When Sr<sub>6</sub>Lu<sub>2</sub>Al<sub>4</sub>O<sub>15</sub> (C2) is calculated with r²SCAN, the electrons per atom (filled shells, Lu 5d) is 1.3, the band centre from the valence band top (filled shells, Lu 5d) is -2.31 eV, the electrons per atom (filled shells, Lu 4f) is 14, the band centre from the valence band top (filled shells, Lu 4f) is -1.18 eV, the electrons per atom (filled shells, Al 3p) is 0.7 and the band centre from the valence band top (filled shells, Al 3p) is -2.58 eV.

We ran r²SCAN on Pd<sub>2</sub>Au<sub>3</sub>Sn<sub>8</sub> (P2/m) and found that its electrons per atom (filled shells, Pd 4d) is 9.3, its band centre from the Fermi level (filled shells, Pd 4d) is -3.64 eV, its electrons per atom (filled shells, Au 5d) is 9.6, its band centre from the Fermi level (filled shells, Au 5d) is -5.23 eV, its electrons per atom (filled shells, Sn 5s) is 1.6 and its band centre from the Fermi level (filled shells, Sn 5s) is -7.06 eV.

We ran r2SCAN+rVV10 on Ca<sub>2</sub>CoSi (R3m) and found that its electrons per atom (filled shells, Co 3d) is 8.1, its band centre from the Fermi level (filled shells, Co 3d) is -1.56 eV, its electrons per atom (filled shells, Si 3p) is 3.6 and its band centre from the Fermi level (filled shells, Si 3p) is -2.73 eV.

When HfRh3Ga2 (P-3m1) is calculated with r²SCAN, the electrons per atom (filled shells, Hf 5d) is 2.8, the band centre from the Fermi level (filled shells, Hf 5d) is -3.83 eV, the electrons per atom (filled shells, Rh 4d) is 8.4, the band centre from the Fermi level (filled shells, Rh 4d) is -3.37 eV, the electrons per atom (filled shells, Ga 4s) is 1.0 and the band centre from the Fermi level (filled shells, Ga 4s) is -8.06 eV.

When CsKTl<sub>2</sub>Cl<sub>8</sub> (I-4) is calculated with r2SCAN+rVV10, the electrons per atom (filled shells, Tl 6p) is 1.3, the electrons per atom (filled shells, Cl 3p) is 5.5 and the band centre from the valence band top (filled shells, Cl 3p) is -0.88 eV.

When Cu3Au2Ga2 (C2/m) is calculated with r²SCAN, the electrons per atom (filled shells, Cu 3d) is 9.8, the band centre from the Fermi level (filled shells, Cu 3d) is -3.29 eV, the electrons per atom (filled shells, Au 5d) is 9.6, the band centre from the Fermi level (filled shells, Au 5d) is -5.31 eV, the electrons per atom (filled shells, Ga 4s) is 1.4 and the band centre from the Fermi level (filled shells, Ga 4s) is -7.00 eV.

We ran r2SCAN+U on Ge2V2O7 (C2/c) and found that its electrons per atom (filled shells, O 2p) is 5.0 and its band centre from the valence band top (filled shells, O 2p) is -4.47 eV.

When C32H36N8O2Tl2 (P-1) is calculated with r2SCAN+rVV10, the electrons per atom (filled shells, O 2p) is 4.9, the band centre from the valence band top (filled shells, O 2p) is -2.98 eV, the electrons per atom (filled shells, N 2p) is 3.3, the band centre from the valence band top (filled shells, N 2p) is -3.60 eV, the electrons per atom (filled shells, H 1s) is 0.7 and the band centre from the valence band top (filled shells, H 1s) is -4.89 eV.

When Ca<sub>2</sub>CoNi<sub>3</sub>Ge<sub>4</sub> (P-4m2) is calculated with r²SCAN, the electrons per atom (filled shells, Co 3d) is 7.9, the band centre from the Fermi level (filled shells, Co 3d) is -2.03 eV, the electrons per atom (filled shells, Ni 3d) is 8.9, the band centre from the Fermi level (filled shells, Ni 3d) is -2.07 eV, the electrons per atom (filled shells, Ge 4s) is 1.5 and the band centre from the Fermi level (filled shells, Ge 4s) is -8.97 eV.

When SiBiP (Pc) is calculated with r2SCAN+rVV10, the electrons per atom (filled shells, Si 3p) is 2.5, the electrons per atom (filled shells, Bi 6s) is 1.9, the band centre from the Fermi level (filled shells, Bi 6s) is -10.84 eV, the electrons per atom (filled shells, Bi 6p) is 3.0, the band centre from the Fermi level (filled shells, Bi 6p) is -2.72 eV and the electrons per atom (filled shells, P 3p) is 3.6.

We ran r²SCAN on Ca2PaNpO8 (P2/m) and found that its electrons per atom (filled shells, Np 5f) is 3.6, its band centre from the valence band top (filled shells, Np 5f) is -2.15 eV, its electrons per atom (filled shells, O 2p) is 4.7 and its band centre from the valence band top (filled shells, O 2p) is -2.22 eV.

We ran r²SCAN on Ba<sub>3</sub>Zn<sub>2</sub>Ga<sub>2</sub> (C2/m) and found that its electrons per atom (filled shells, Ba 5p) is 6.0, its band centre from the Fermi level (filled shells, Ba 5p) is -14.11 eV, its electrons per atom (filled shells, Zn 3d) is 10, its band centre from the Fermi level (filled shells, Zn 3d) is -7.40 eV, its electrons per atom (filled shells, Ga 4s) is 1.5 and its band centre from the Fermi level (filled shells, Ga 4s) is -5.84 eV.